Calculated properties

The vacancy–vacancy complex (Va_{O}–Va_{Si}) in α-quartz SiO₂ (charge +1, spin 1/2, about C1 symmetry, nucleus: Si with 4 O at 1.57 to 1.90 Å, 1.9 Å from the atom with the most spin) was studied in hybrid DFT (HSE06) (remark: this charge is never the stable one; the isotropic part lacks core polarization), where its principal ²⁹Si hyperfine value (smallest in size) equals 8.86 MHz, its principal ²⁹Si hyperfine value (middle in size) equals 11.8 MHz and its principal ²⁹Si hyperfine value (largest in size) equals 12.2 MHz. the gas-phase electron–AsOCl₂ collision process yielding the AsOCl⁺ fragment ion, a neutral Cl atom and 2 free electrons was studied in PBE0-D3(BJ)//ωB97X-D3(BJ) (remark: not checked against measurements), where its thermochemical threshold energy at 0 K equals 12.06 eV. Within ωB97M-V//ωB97X-D3(BJ), electron-impact ion-pair formation from gas-phase Y(SH) giving Y⁺ + SH⁻ (remark: not checked against measurements; a ground state's spin is unsure; spin-contaminated) is found to have a thermochemical threshold energy at 0 K of 7.75 eV. Within r2SCAN+rVV10, the reaction O-H* + HfCp2Me2 → O-Hf(C5H5)2Me* + CH4 (HfCp2Me2 = bis(cyclopentadienyl)dimethylhafnium) at a full inhibitor layer of acetylacetone (enol) (bound by Hacac + OH* → C5H7O2* + H2O; 3.3 per nm²), less one molecule per cell, on amorphous HfO2 with 6.7 OH per nm² (1.19 nm² cell) (remark: not checked against measurements; one patch of a glass that a learned potential made) is found to have a reaction energy (from the separated reactants to the adsorbed products) of 0.28 eV. Within r2SCAN+rVV10, the reaction OH* → O* + H* (decomposition of an adsorbed fragment; the group's H moves to a surface Si atom that is two bonds from its site, and its O atom bonds to a surface Si atom that is bonded to its site) at the two atoms of one dimer (Si-OH and Si-H) on otherwise clean Si(001)-2×1 (2.36 nm² cell) is found to have a length of the new H-Si bond in the product of 1.49 Å and a length of the new O-Si bond in the product of 1.66 Å. missing O atom with N added, near the boundary of amorphous Al₂O₃ on amorphous In₃GaZn₂O₈ (z = 0.6 Å into amorphous In₃GaZn₂O₈, with z = 0 at interface 2) was studied in DFT (r2SCAN) (remark: one site in one model; not checked against measurements), where its binding energy (positive if bound) relative to a free N atom (charge +1 before and after) equals 4.45 eV and its binding energy (positive if bound) relative to a free N atom (charge 0 before and after) equals 5.27 eV. the gas-phase reaction Al(CH3O)I2 → AlI2 + CH3O was studied in a collision-limit estimate on ωB97M(2)//PBE0-D3(BJ) with Lindemann falloff (remark: not checked against measurements), where its log10 of an upper bound on the rate constant in s⁻¹ (300 °C, in 100 Pa of N2) equals -23.2. hexagonal GaN (P63mc) with Si substituting for 2.78% of the Ga atoms (1.2×10²¹ cm⁻³) (neutral dopants arranged periodically, fixed undoped r2SCAN cell, without spin-orbit interaction) was studied in TASK on r2SCAN geometries (remark: the same calculation in HSE06 missed its lab check), where its rise of the absorption edge (undoped host with as many electrons in rigid bands) equals 1.516 eV, its optical effective mass (undoped host with as many electrons in rigid bands) equals 0.445 m_e and its unscreened plasma energy (undoped host with as many electrons in rigid bands) equals 1.95 eV. the reactant complex of the gas-phase abstraction Ru(cymene)(chd) + OH → Ru(cyclo[C(C(CH3)2)CHCHC(CH3)CHCH])(chd) + H2O (doublet; chd: 1,3-cyclohexadiene, cymene: p-cymene) was studied in PBE0-D3(BJ)//ωB97X-D3(BJ) (remark: not checked against measurements), where its enthalpy at 298 K relative to the separated reactants equals -131.1 kJ/mol. A vacant C site in 4H-SiC (4H, C(k) site, q = -1, S = 1/2, approx. Cs symmetry) was studied in hybrid DFT (HSE06), where its net spin on all the C atoms equals 0.29 electrons and its net spin on all the Si atoms equals 0.71 electrons. Within B2GP-PLYP-D3(BJ)//ωB97X-D3(BJ), the gas-phase ion-pair formation e⁻ + 2-C5F8 → CF3CCCF2⁻ + CF3⁺ + e⁻ (parent molecule: octafluoro-2-pentyne) (remark: not checked against measurements) is found to have a thermochemical threshold energy at 0 K of 10.44 eV. hexagonal LuAuIn (P-62m) (relaxed using the r2SCAN functional) was studied in r2SCAN + spin-orbit coupling, where its mean Fermi velocity equals 6.50 ×10⁵ m/s. Within DFT (r2SCAN), the C–H complex (C_{B}–Hᵢ) in zinc-blende BN (defect charge of 0) (remark: such values missed their lab check) is found to have an initial-state N 1s binding-energy shift from the perfect crystal (mean over 3 atoms 1.7 Å from the defect's centre) of 1.00 eV, an initial-state N 1s binding-energy shift from the perfect crystal (one atom 1.8 Å from the defect's centre) of -2.35 eV and an initial-state N 1s binding-energy shift from the perfect crystal (one atom 3.9 Å from the defect's centre) of -0.33 eV. the gas-phase reaction CoCp(C2H4)2 → CoCp(C2H4) + C2H4 was studied in r2SCAN-D4//PBE0-D3(BJ) (remark: this method missed its lab check), where its bond dissociation enthalpy at 298 K equals 107.2 kJ/mol. Within ωB97M-V/SMD//B3LYP-D4 with no outer waters, the aqueous conversion of [WO2(C6H4O2)(OH)(H2O)]⁻ (distorted octahedral, singlet, ligand bound by 2 phenolic O) to [WO2(C6H4O2)(OH)]⁻ (trigonal bipyramidal, singlet, ligand bound by 2 phenolic O) (balanced by liquid water; ligand, in any protonation state: catecholate) (remark: not checked against measurements) is found to have a standard Gibbs energy change at 25 °C of -2.8 kJ/mol. gaseous PtF was studied in ωB97M-V//PBE0-D3(BJ), where its ground-state spin multiplicity equals 2. SiCH₃* → CH₃* + Si* on Mo(110) already carrying 12.5 × 10¹⁴ C adatoms/cm² (in-plane cell area 1.12 nm²) was studied in harmonic transition-state theory on optB88-vdW//rev-vdW-DF2 (remark: the same calculation in rev-vdW-DF2 missed its lab check on clean surfaces' barriers; the surface itself rearranges; the layer rearranges into a lower form than its reference; the layer has a lower arrangement that the search missed; the barrier may be too high, as the path starts above the reactants' lowest state; counts from the reactant's rearranged layer; the top may be too high, as its layer is in a higher form than the reactant's; may include a further rebuilding of the surface; the barrier may be too low, as DFT didn't follow the whole path), where its log10 of the forward rate constant in s⁻¹ (200 °C) equals -6.3, its log10 of the forward rate constant in s⁻¹ (300 °C) equals -3.0 and its log10 of the forward rate constant in s⁻¹ (400 °C) equals -0.7. CaRu2P2 (I4/mmm) (r2SCAN structure) was studied in HSE06 + Boltzmann transport with a constant relaxation time (remark: the same calculation in r2SCAN missed its lab check on Hall coefficients for a constant mean free path), where its ordinary weak-field Hall coefficient at 295 K (negative if electron-like) (field along a) equals 3.35 ×10⁻¹⁰ m³/C, its ordinary weak-field Hall coefficient at 295 K (negative if electron-like) (field along c) equals -2.00 ×10⁻¹⁰ m³/C and its ordinary weak-field Hall coefficient at 295 K (negative if electron-like) (averaged over directions) equals 1.56 ×10⁻¹⁰ m³/C. Within CCSD(T)//PBE0-D3(BJ), the gas-phase reaction VI3 → VI2 + I (remark: the program warned about an electronic state) is found to have a bond dissociation enthalpy at 298 K of 206.5 kJ/mol. An O atom (bonded to 2 In and 2 Zn; 2.80 Å from the defect) at interstitial H (charge -1; as H on metal; nearest metals Zn at 1.6 Å, Zn at 1.8 Å, Ga at 2.6 Å, Zn at 2.7 Å and In at 3.2 Å) in a-InGaZnO₄ was studied in HSE06 on r2SCAN geometries (remark: such values missed their lab check; a learned potential made the glass; usually not the lowest form at this charge), where its quadrupole coupling C_Q of ¹⁷O equals 3.67 MHz. Within DFT (r2SCAN), a vacancy of Hf next to interstitial H in HfSiO4 (I41/amd) (charge -3, C1 symmetry, atom: the defect's H, with 1 O as neighbours) is found to have a distance H···O (to the nearest acceptor that the O-H faces) of 2.19 Å, a distance O···O (to the nearest acceptor that the O-H faces) of 2.92 Å and an angle O-H···O (to the nearest acceptor that the O-H faces) of 131 degrees. Within r2SCAN+rVV10, a substrate-free Hf₀.₅Zr₀.₅O₂ film 6 cation layers thick, cut parallel to the (101) plane of the tetragonal P42/nmc crystal (orientation given in the axes of a 3.6 × 3.6 × 5.2 Å cell, Hf planes alternating with Zr planes, 2 H₂O per surface, in-plane cell area 45 Å²) (remark: not checked against measurements; sensitive to the arrangement of H) is found to have an effective coordination number in cation layer 1 (counted from the face with the higher vacuum level) of 5.8, an effective coordination number in cation layer 2 (counted from the face with the higher vacuum level) of 6.3, an effective coordination number in cation layer 3 (counted from the face with the higher vacuum level) of 6.5, an effective coordination number in cation layer 4 (counted from the face with the higher vacuum level) of 6.5, an effective coordination number in cation layer 5 (counted from the face with the higher vacuum level) of 6.4 and an effective coordination number in cation layer 6 (counted from the face with the higher vacuum level) of 5.8. Within transition-state theory on r2SCAN+rVV10, the reaction Si-Si + H2O → Si-OH + H-Si of one molecule with one Si-Si bond in non-crystalline SiC hydrogenated to 42 at.% H (cell formula Si₄₀C₄₄H₆₀) (single site chosen for a low-energy TS: bond length 2.4 Å, Si under attack bound to 3 C and 1 Si, departing Si bound to 3 C and 1 Si with angles of 96°, 101° and 118° to that bond) (remark: not checked against measurements; the glass is a bond-switching model; other bonds change too; no tunnelling or back reaction) is found to have a log10 of the prefactor in s⁻¹ (including the zero-point term, 25 °C) of 12.7, a log10 of the rate constant in s⁻¹ (once the molecule is beside the bond, 400 °C) of -1.3, a log10 of the rate per bond in s⁻¹ (in equilibrium with the gas at 1 bar, 400 °C) of -3.9, a log10 of the prefactor in s⁻¹ (including the zero-point term, 400 °C) of 11.4, a log10 of the rate constant in s⁻¹ (once the molecule is beside the bond, 900 °C) of 3.7 and a log10 of the rate per bond in s⁻¹ (in equilibrium with the gas at 1 bar, 900 °C) of 0.2. the gas-phase dissociative ionization e⁻ + SiH2(C2H4) → SiH(C2H4)⁺ (rearranged) + H + 2 e⁻ was studied in PBE0-D3(BJ)//ωB97X-D3(BJ) (remark: not checked against measurements), where its thermochemical threshold energy at 0 K equals 10.60 eV.